crystal & space group & case & functional & remark & result & expt. \\
\hline
Cu₆Si₂O₇ & P2/c & - & optB88-vdW & - & conduction-band effective mass 1.00 m0 & - \\
Mg₃Pd₄Al & I4/mmm & - & PET-MAD-S 1.6 (machine-learned potential) & - & lowest q = 0 optical phonon frequency ν_opt (minus sign if imaginary) 97.74 1/cm & - \\
Y₃In₄Al₂ & C2/m & - & HISS & doubtful & DOS within ~0.2 eV of EF 0.265 states/eV per atom & - \\
ScAl₂Ga₆ & P6/mmm & - & DFT-PBEsol & doubtful: the k-mesh, or the interpolation on it, may be too coarse & DOS within ~0.2 eV of EF 0.406 states/eV per atom & - \\
Rb2CaF2I2 & I4/mmm & - & PET-MAD-S 1.6 (machine-learned potential) & without LO-TO splitting & top zone-centre optical mode 239 1/cm & - \\
Nb₂Rh₂AlSb & I4̄2d & - & MS0 & - & E_form -0.65 eV atom⁻¹ & - \\
BaAl₂Ti₂O₈ & P3̄ & - & SevenNet-l3i5 (machine-learned potential) & - & lowest q = 0 optical phonon frequency ν_opt (minus sign if imaginary) 81.10 1/cm & - \\
In₅P₂AsSb₂ & I4̄m2 & - & PET-OMAD-S+D3(BJ) (machine-learned potential) & - & second-order elastic constant C44 30.61 GPa; νH 0.328; empirical Vickers hardness estimate 3.297 GPa; longitudinal sound velocity vl (polycrystalline) 3.916 km/s; vt (polycrystal) 1.980 km/s; elastic Debye temperature θD 216.5 K & - \\
tetragonal chromium monoboride & I4₁/amd & at 5 GPa & LAK & - & theoretical energy gap 0.00 eV & CrB (orthorhombic, Bf type, Cmcm) at ambient pressure: band gap = 0 eV (metallic, no gap) \\
Mg₂In₂O₅ & P6₃/mmc & - & SCAN & - & median photon energy of the optical transitions 8.535 eV & - \\
La4CuO7 & C2/m & -0.8% uniaxial strain along [100] & MACE-MPA-0 (machine-learned potential) & - & energy relative to the unstrained structure 0.378 meV per atom; axial stress under uniaxial loading (tensile positive) -0.981 GPa & - \\
Al2TaC2 & Immm & at 4.5 GPa & DFT-PBEsol & - & DOS within ~0.2 eV of EF 0.380 states/eV per atom & - \\
krypton (Kr) & Fm3̄m & at 8 GPa & HISS & - & theoretical energy gap 9.90 eV & Kr (solid) at ambient pressure: band gap = 11.6 eV (between occupied and unoccupied single-particle bands) \\
Sr₇Bi₃O₂ & I4/mmm & - & DFT-HSE06 & - & theoretical energy gap 0.00 eV & - \\
Co₂PtFe₈ & C2/m & - & MACE-MPA-0 (machine-learned potential) & - & bulk modulus K 207 GPa & - \\
scandium polonide (ScPo) & P6₃/mmc & - & DFT-HSE06 & doubtful & mean magnitude of the group velocity on the Fermi surface 4.445 10⁵ m/s & - \\